DFT results

compound & space group & case & theory & remark & result \\
\hline
bare CoSi2(111), ending in a Si-Co-Si trilayer & - & surface Co atom (bonded to H and 7 Si; 0.6 Å below the adsorbate-free surface's top heavy atom) beside reacted SiH3(NiPr2) (split into C6H16NSi (on Co and Si) and H (on Co and Si)), coverage 0.91 per nm² & r2SCAN+rVV10 & other products may be lower & bonded Co–H distance 1.60 Å; shortest Co–Si bond length 2.22 Å; length of the longest cobalt–silicon bond 2.37 Å \\
dissociation of adsorbed RuCl(CO) into adsorbed Ru(CO) and adsorbed Cl on the Ru/Si-terminated (110) surface of CsCl-type RuSi & - & - & RPBE//rev-vdW-DF2 & this method puts whole depositions too far uphill & Δ$_r$E for separately adsorbed species 0.76 eV \\
Ti-substituted Rh(100) (one host atom replaced in the top layer) & - & - & rev-vdW-DF2 & - & Ti height above the topmost atoms of the clean surface 0.01 Å; off-center displacement of Ti 0.01 Å; shortest Ti–Rh distance 2.61 Å; Bader charge on Ti 1.29 e; largest atomic displacement in the host lattice 0.04 Å \\
osmium (Os) & P6$_3$/mmc, #194 & freestanding 1.78-nm-thick (11$\bar{2}$0)-oriented thin film, 13-monolayer film, J ∥ [0001], 300 K & RPBE on rescaled r2SCAN geometries & not checked against measurements; the relaxation wasn't fully converged; functionals differ widely on its moments & ballistic conductance normalised to width 22.9 G₀/nm; Sharvin conductance per unit area 0.989 ×10¹⁵ S/m²; bulk-normalized ballistic conductance per area 0.699; fraction of bulk conductivity at the same constant scattering time 0.409; percentage of ballistic conductance carried by majority-spin electrons 49 % \\